formula  space group  case  method  remark  result
OH-terminated amorphous SiO2 (4.1 OH nm⁻²)  -  W atom (in C8H18N2W; bonded to 2 N, and to 2 O of the surface) of the adsorbed product of the step O-H* + O-W(NtBu)2(NMe2)* → (O)2W(NtBu)2* + HNMe2 (earlier: W(NtBu)2(NMe2)2 binds at O-H and loses NMe2 as HNMe2), adsorbed at an areal density of 0.69/nm²  PBEsol ΔSCF on r2SCAN+rVV10 geometries  not checked against measurements; one small patch, and a learned potential made the glass; the surface is metastable, as it has a lower form; the product may have lower forms; less sure for a transition metal in a compound  core-level W 4f7/2 binding-energy shift (relative to W bonded to 4 N in gaseous W(NtBu)2(NMe2)2) 1.39 eV
a free-standing (-101) film of 8 cation layers cut from monoclinic (P21/c) HfO2  -  with 1 HCl taken up on each face per 35 Å² cell  r2SCAN on r2SCAN+rVV10 geometries  not checked against measurements; sensitive to the arrangement of H  magnitude of the difference between its faces' vacuum levels 0.01 eV
amorphous InGaZnO4 with a low mass density of 5.53 g cm⁻³  -  O atom (neighbours Ga at 1.83 Å (which has 4 O), Ga at 1.83 Å (4 O), In at 2.08 Å (5 O)), pristine structure from quench run 4, 1 eV line broadening, absolute energy scale set by the measured peak of ZnO  LAK with a full core hole on r2SCAN geometries  such values missed their lab check; a learned potential made the glass  onset of the O K-edge absorption (where the cross-section reaches 0.25 Mb) 532.94 eV; centroid of the O K-edge absorption (over 528 to 548 eV) 538.59 eV; peak energy of the O K-edge absorption (1st of 3 peaks) 534.3 eV; peak energy of the O K-edge absorption (2nd of 3 peaks) 535.6 eV; peak energy of the O K-edge absorption (3rd of 3 peaks) 545.4 eV
first intermediate in the aqueous oxidation of the Ge-Ge bond of GeH(GeH3)(OH)-GeH3 (a cluster model of germanium) by peracetic acid  -  3 further explicit waters, etchant at 1 mol/L, multistep oxidation; at this point: adduct  ωB97M-V/SMD//B3LYP-D4  -  Ge-Ge Wiberg bond order (bond to the leaving group) 0.96; intrinsic atomic orbital charge on the central Ge 0.56 e; intrinsic atomic orbital charge on the leaving Ge 0.26 e
4H-SiC  P6_3mc  complex of an interstitial oxygen atom and an interstitial hydrogen atom, 4H polytype, charge -1, Cs symmetry, local vibrational mode: the 2nd highest of 4  DFT-r2SCAN  the structure may be metastable in r2SCAN  isotope shift of the harmonic wavenumber (D in place of the defect's H) -380.0 cm-1; harmonic H/D wavenumber ratio (D in place of the defect's H) 1.355
CH3C(CH)O/Ru(10-15) adsorption system  -  -  rev-vdW-DF2  -  net Bader charge on the adsorbate -0.73 e; work function change on adsorption (one adsorbate per 1.35 nm²) -0.35 eV; highest harmonic wavenumber of the adsorbate 3043 cm-1
p(2×2) buckled-dimer reconstruction of clean Si(100)  -  band of the antisymmetric C-H stretch of CH3 bonded to Si (6 modes per cell) at the reacting site after the step SiMe3Cl → SiMe3* + Cl*, A_cell = 1.2 nm²  DFT-PBEsol  the product may have lower forms  harmonic wavenumber (intensity-weighted mean) 3026 cm-1
Zn(C2H5)(hfac) adsorbed on the Cu(111) surface  -  hfac: hexafluoroacetylacetonate  rev-vdW-DF2  this method missed its lab check  adsorption energy (negative if bound) -1.12 eV; formation energy (against Zn(s), CH4(g), H2O(g), HF(g) and H2(g)) 10.15 eV